| compound | symmetry | system | method | remark | result |
|---|---|---|---|---|---|
| monoclinic Y7Ga3N2 | P2/m, #10 | Si_Ga (12-fold site), on 1 of 6 sublattice sites | r2SCAN | - | a 4.741 angstrom; b 4.589 angstrom; lattice parameter c 12.19 angstrom; mean dopant-site bond length (CN = 12) 3.324 angstrom; ΔV_atom/V_atom -0.886 % |
| NiAuSn3 | P21/c | - | PBEsol | - | Debye temperature from elastic constants 189.5 K |
| tetragonal Zr2AuAg | P4mm, #99 | - | PBEsol | - | density of states within about 0.4 eV of the Fermi energy 0.536 states/eV per atom |
| trigonal AlSCl | P3m1, #156 | two-dimensional (2D) nanosheet, 2-layer slab | vdW-DF-C09 | - | cleavage energy 0.43 J m-2 |
| monoclinic MgCd6Te7 | Cm, #8 | Ga_Cd (site 3 of 3), on 1 of 12 sublattice sites | vdW-DF2 | - | theoretical widest DOS gap near the Fermi level E_F 0.344 eV; theoretical E_gap (HOMO-LUMO) 0.000 eV |
| cubic CrAl7 | Fm-3m, #225 | neutral Al_Cr, supercell of 32 atoms | HISS | - | density of states within about 0.4 eV of the Fermi energy 0.288 states/eV per atom; spin polarisation near the Fermi level -5.07 %; total spin moment m_s of the cell 12.48 μ_B; highest spin moment of any atom 3.854 μ_B |
| hexagonal TaAl | P6_3/mmc, #194 | neutral Ta_i, supercell of 36 atoms | PBEsol | - | density of states within about 0.4 eV of the Fermi energy 0.492 states/eV per atom |
| orthorhombic Au4AgCu2 | Pbam, #55 | Li_Au (12-fold site), on 1 of 16 sublattice sites | HSEsol | - | density of states within about 0.4 eV of the Fermi energy 0.239 states/eV per atom |
| hexagonal BeZn2STe2 | P6_3mc, #186 | (10-10) surface, film 3.5 angstroms in thickness | HSE12+SOC | - | ionization potential (IP) 5.87 eV |
| tetragonal V5Ir4Pt | P4/mmm, #123 | - | vdW-DF3-opt1 | - | density of states within about 0.2 eV of the Fermi energy 1.060 states/eV per atom |
| orthorhombic Ba5CaAs6 | Amm2, #38 | - | PET-OMat-S (machine-learned potential) | - | formation energy per atom -1.04 eV/atom |
| cubic PtNiC6N6 | Fm-3m, #225 | neutral v_N, supercell of 28 atoms | PBEsol | - | total spin moment m_s of the cell 5 μ_B; highest spin moment of any atom 1.551 μ_B |
| orthorhombic Si4C3Ge | Amm2, #38 | - | r²SCAN+D3(BJ) | - | density of states within about 0.4 eV of the Fermi energy 0.097 states/eV per atom |
| monoclinic YBiO4 | C2/c, #15 | (010) surface, film 5.5 angstroms in thickness | HSE06 | - | electron affinity 5.03 eV |
| Y3RhIn2Al3 | P-62m | - | PBEsol | - | lowest optical-branch frequency at the BZ center (negative for an imaginary mode) 103.6 cm⁻¹ |
| ZnSb2 | P21/c | (001) surface, 4.3 Å film | r²SCAN+D3(BJ)+SOC | doubtful: it includes the strain energy of another functional's geometry | surface energy γ 0.55 J m-2 |
| Ta2BP | P63/mmc | - | HSE06 | doubtful: it includes the strain energy of another functional's geometry | formation energy per atom -1.00 eV/atom |
| tetragonal Ir3NiSi2 | P-4m2, #115 | neutral v_Ir (site 3 of 3), 24-atom host supercell, chemical potentials taken from the elemental phases | AM05 | doubtful: it includes the strain energy of another functional's geometry | E_f 2.00 eV |
| cubic Pd2AuZn | Fm-3m, #225 | (110) surface, film 6.6 angstroms in thickness | WC | - | density of states within about 0.2 eV of the Fermi energy 0.289 states/eV per atom |
| tetragonal Li4OCl2 | I4/mmm, #139 | - | LDA | - | theoretical VBM–CBM gap 5.35 eV |
| tetragonal ZrRhCuSi2 | I-4m2, #119 | neutral Zr_Rh, 25-atom host supercell, chemical potentials taken from the elemental phases | HSE06 | doubtful: it includes the strain energy of another functional's geometry | E_f 2.58 eV |
| Sr2Pt2In | C2/c | (100) surface, 9.9 Å film | r2SCAN | - | density of states within about 0.2 eV of the Fermi energy 0.490 states/eV per atom |
| tetragonal NbSi4C5 | I-4m2, #119 | neutral v_Si (site 2 of 2), 50-atom host supercell, chemical potentials taken from the elemental phases | PBEsol | doubtful: the cell isn't fully relaxed | E_f 4.61 eV |
| SrMg2SnSi | I4mm | (100) surface, 6.9 Å film | LDA | - | theoretical VBM–CBM gap 0.00 eV |
| Ta3V2CN4 | P-6m2 | neutral C vacancy, 40-atom cell | PBEsol+DMFT | - | largest long-lived d-shell local moment in the paramagnetic state 0.203 μ_B; instantaneous d-shell moment (maximum over sites) 1.763 μ_B |
| cubic GdSc3Cu16Ga4 | P-43m, #215 | - | PBEsol | - | net spin moment 0.29 μB per atom |
| orthorhombic IrIn3 | Pnma, #62 | - | HSE06 | - | density of states within about 0.4 eV of the Fermi energy 0.301 states/eV per atom |
| orthorhombic Ag2SiSe3 | Cmc2_1, #36 | (100) surface, film 18.0 angstroms in thickness | revTPSS | doubtful: it includes the strain energy of another functional's geometry | surface energy γ 0.03 J m-2 |
| tetragonal Cu2Bi2O2SSe | P4mm, #99 | - | MACE-MPA-0+D3(BJ) (machine-learned potential) | - | formation energy per atom -0.83 eV/atom |
| monoclinic MgPb2I6 | C2/m, #12 | two-dimensional (2D) nanosheet, 2-layer slab | HISS+SOC | - | theoretical direct band gap 2.868 eV |
| rhombohedral LaYNi7 | R3m, #160 | - | PBEsol | - | density of states within about 0.4 eV of the Fermi energy 1.007 states/eV per atom; spin polarisation near the Fermi level -15.20 %; highest spin moment of any atom 0.289 μ_B; formation energy referenced to the R-3m phases of Y2Ni7 and La2Ni7 9.694 meV atom⁻¹ |
| orthorhombic MoCoNi2 | Cmcm, #63 | (001) surface, film 8.3 angstroms in thickness | r2SCAN | - | mean nearest-neighbour distance 2.429 angstrom; slab thickness between the outermost nuclei 6.160 angstrom; shortest interatomic distance 2.369 angstrom |